Formula, Space group, System, Method, Remark, Substitution energy [eV]
HfIr4Zn2Zr, P4/mmm, "Sc_{Zr}, 1-in-4 replacement", DFT-r2SCAN, -, -0.1
Bi2Sb4Se3Te6, P3m1, "Pb_{Bi} (next to 6 Te), 1-in-6 replacement", DFT (LDA), doubtful: it includes the strain energy of another functional's geometry, 0.2
AlNi2O4, I41/amd, "Si_{Al}, 1-in-4 replacement", r2SCAN+rVV10, -, -0.6
Mn5Si3-type Si3Zr5, -, "As_{Si}, 1-in-12 replacement", PET-OMat-S (machine-learned potential), -, -0.6
CrMoN4Ti2, P3m1, "Co_{Cr}, 1-in-4 replacement", PET-OMat-S (machine-learned potential), -, 2.1
La2Pd6B, R-3m, "P substituting for B, 1 in 4", r2SCAN+D3(BJ), -, -1.3
Cl2Cs2F4Pt, I4/mmm, "Ba_{Cs}, 1-in-8 replacement", DFT-PBEsol, doubtful, -1.9
Hf5S6Se2Te2, Cm, "Lu_{Hf} (next to 4 S, 1 Se and 1 Te), 1-in-10 replacement", r2SCAN+rVV10, doubtful: it includes the strain energy of another functional's geometry, -0.5
Al8C3N4, R-3m, "H_{C} (4-fold site), 1-in-9 replacement", DFT-r2SCAN, -, 1.4
stannite-type Cu2S4SnZn, -, "Se_{Cu}, 1-in-10 replacement", DFT-PBEsol, -, 2.2
B4Ta3, Immm, "Br_{B} (3-fold site), 1-in-20 replacement", MACE-MPA-0 (machine-learned potential), -, 9.1
BaLaO, P4/nmm, "C_{O}, 1-in-8 replacement", SevenNet-0 (machine-learned potential), doubtful: it relaxed to a cell whose proportions differ from the given one's by over 8%, 6.7
AlAs6In6P, Imm2, "Si_{As} (site 3 of 3), 1-in-12 replacement", DFT-PBEsol, -, 1.4
Ti3Ir4In, P4/mmm, "Cd substituting for In, 1 in 4", MS1, doubtful: it includes the strain energy of another functional's geometry, 0.5
CeMgNi4, F-43m, "Ca_{Mg}, 1-in-8 replacement", PET-OMat-S (machine-learned potential), -, 0.6
NaGaSi, P-3m1, "Mg substituting for Na, 1 in 18", DFT-PBEsol, -, 0.7
Ag12Ga3Sn, P4/mmm, "Si substituting for Ga (site 2 of 2), 1 in 6", DFT-r2SCAN, -, 0.9
Heusler FeCo2Ge, Fm-3m, "Cr substituting for Fe, 1 in 8", DFT-PBEsol, -, 0.1
La2ScRh4P3, P-4m2, "As substituting for P (8-fold site), 1 in 12", DFT-PBEsol, -, 0.2
Cd3ClI2Sb, Pm, "Te_{I} (2-fold site), 1-in-8 replacement", AM05, doubtful: it includes the strain energy of another functional's geometry, 1.4
cubic Laves phase Co2Y, Fd-3m, "Hf_{Y}, 1-in-8 replacement", SevenNet-l3i5 (machine-learned potential), -, -0.5
zincite (OZn), -, "Ta_{Zn}, 1-in-18 replacement", DFT-HSE06, doubtful: it includes the strain energy of another functional's geometry, 1.9
Zr2Zn3Ga3, Pmmm, "Si substituting for Ga (next to 2 Ga, 6 Zn and 4 Zr), 1 in 12", DFT-HSE06, -, 0.3
Re3S4TaTe4, R3m, "vanadium substitutional on tantalum, 1-in-4 replacement", DFT-HSE06, -, 0.1
Ga3PtSr, I4mm, "Au_{Pt}, 1-in-5 replacement", DFT-HSE06, -, 0.9
MnS6Sc3, R3, "La_{Sc} (site 1 of 3), 1-in-9 replacement", DFT-PBEsol, -, -0.3
HfN4TiZr2, P4mm, "W_{Zr} (site 1 of 2), 1-in-8 replacement", SevenNet-0 (machine-learned potential), -, 3.6
AsCuPd6, C2/m, "Zn_{Cu}, 1-in-4 replacement", BEEF-vdW, doubtful: it includes the strain energy of another functional's geometry, -0.7
CdPb3Se6Sn2, P1, "Bi_{Pb} (site 1 of 3), 1-in-6 replacement", vdW-DF-cx, doubtful: it includes the strain energy of another functional's geometry, 0.8
L12 NbRu3, -, "Mn_{Nb}, 1-in-8 replacement", DFT-PBEsol, doubtful, 1.2
La6RhSb2, P31m, "Pb_{Sb}, 1-in-6 replacement", OFR2, doubtful: it includes the strain energy of another functional's geometry, 1.3
C3Mg2, Pnnm, "Au_{Mg}, 1-in-12 replacement", PET-OMat-S (machine-learned potential), -, 2.8